Relaxed structures from a DFT study of the reaction Ru(dmpd)2* + H* → Ru(dmpd)* + Hdmpd* on Ru(0001) precovered with 5.0 H per nm²

They can include metastable forms and reference structures, such as a clean host or a free molecule. Learned potentials proposed many of the starting structures, and made any amorphous part.

A slab (H8Ru100), relaxed in rev-vdW-DF2 with the first 50 atoms held:
108
Lattice="13.5531 0 0 -6.7765 11.7373 0 0 0 27.5" pbc="T T F"
Ru 0 1.565 6
Ru 2.711 1.565 6
Ru 5.421 1.565 6
Ru 8.132 1.565 6
Ru 10.842 1.565 6
Ru -1.355 3.912 6
Ru 1.355 3.912 6
Ru 4.066 3.912 6
Ru 6.777 3.912 6
Ru 9.487 3.912 6
Ru -2.711 6.26 6
Ru 0 6.26 6
Ru 2.711 6.26 6
Ru 5.421 6.26 6
Ru 8.132 6.26 6
Ru -4.066 8.607 6
Ru -1.355 8.607 6
Ru 1.355 8.607 6
Ru 4.066 8.607 6
Ru 6.776 8.607 6
Ru -5.421 10.955 6
Ru -2.711 10.955 6
Ru 0 10.955 6
Ru 2.711 10.955 6
Ru 5.421 10.955 6
Ru 1.355 0.782 8.138
Ru 4.066 0.782 8.138
Ru 6.777 0.782 8.138
Ru 9.487 0.782 8.138
Ru 12.198 0.782 8.138
Ru 0 3.13 8.138
Ru 2.711 3.13 8.138
Ru 5.421 3.13 8.138
Ru 8.132 3.13 8.138
Ru 10.843 3.13 8.138
Ru -1.355 5.477 8.138
Ru 1.355 5.477 8.138
Ru 4.066 5.477 8.138
Ru 6.777 5.477 8.138
Ru 9.487 5.477 8.138
Ru -2.711 7.825 8.138
Ru 0 7.825 8.138
Ru 2.711 7.825 8.138
Ru 5.421 7.825 8.138
Ru 8.132 7.825 8.138
Ru -4.066 10.172 8.138
Ru -1.355 10.172 8.138
Ru 1.355 10.172 8.138
Ru 4.066 10.172 8.138
Ru 6.777 10.172 8.138
Ru 0 1.558 10.265
Ru 2.716 1.567 10.264
Ru 5.42 1.565 10.274
Ru 8.132 1.565 10.271
Ru 10.839 1.566 10.265
Ru -1.354 3.911 10.268
Ru 1.358 3.911 10.267
Ru 4.069 3.912 10.272
Ru 6.777 3.914 10.273
Ru 9.487 3.913 10.271
Ru -2.713 6.26 10.269
Ru 0.001 6.259 10.278
Ru 2.712 6.259 10.266
Ru 5.424 6.256 10.264
Ru 8.132 6.255 10.263
Ru -4.071 8.61 10.264
Ru -1.355 8.607 10.273
Ru 1.355 8.605 10.277
Ru 4.069 8.607 10.27
Ru 6.777 8.604 10.277
Ru -5.416 10.956 10.277
Ru -2.712 10.96 10.254
Ru -0.004 10.958 10.271
Ru 2.711 10.955 10.264
Ru 5.423 10.958 10.27
Ru 4.063 0.78 12.33
Ru 6.778 0.797 12.334
Ru 9.489 0.793 12.331
Ru 0.004 3.122 12.347
Ru 2.722 3.124 12.333
Ru 5.423 3.129 12.334
Ru 8.135 3.129 12.332
Ru 10.834 3.126 12.333
Ru 4.08 5.475 12.333
Ru 6.778 5.481 12.333
Ru 9.479 5.469 12.334
Ru -2.731 7.818 12.347
Ru -4.032 10.166 12.35
Ru -1.371 10.195 12.348
Ru 1.373 0.813 12.353
Ru 12.174 0.813 12.351
Ru -1.391 5.456 12.374
Ru 1.389 5.454 12.375
Ru -0.017 7.834 12.405
Ru 2.732 7.797 12.376
Ru 5.419 7.784 12.357
Ru 8.153 7.796 12.354
Ru 1.352 10.213 12.373
Ru 4.052 10.178 12.37
Ru 6.782 10.172 12.404
H -0.001 0.027 13.409
H 0 4.647 13.419
H -1.402 7.034 13.429
H 1.391 7.017 13.426
H -5.396 9.381 13.417
H -0.019 9.439 13.426
H 2.719 9.427 13.421
H 5.426 9.387 13.413
